| crystal | system | functional | remark | in-plane infrared intensity I$_{x}$ + I$_{y}$ per cell [km/mol] |
|---|---|---|---|---|
| α-quartz SiO$_{2}$(0001) with 9.7 geminal SiOH/nm² | band of the Si-O stretch of OH bonded to Si (the lower in wavenumber of 2 such; one mode per cell), supercell cross-section 1.4 nm² | PBEsol | not checked against measurements; less sure, as it couples to atoms that were held; rough, from few k-points | 1200 |